Ba2YCr3O7 [Pmmm]; r²SCAN+U; Ba 5p PDOS per atom integrated over occupied states: 5.9; occupied Ba 5p band centre relative to the VBM: -12.24 eV; Y 4d PDOS per atom integrated over occupied states: 1.2; occupied Y 4d band centre relative to the VBM: -4.45 eV; Cr 3d PDOS per atom integrated over occupied states: 4.3; occupied Cr 3d band centre relative to the VBM: -2.55 eV
Cs3TlCu2Br8 [P-3m1]; r²SCAN+rVV10; electron mass m* in the basal (ab) plane: 0.35 mₑ; effective mass of electrons along the crystallographic c axis: 14 mₑ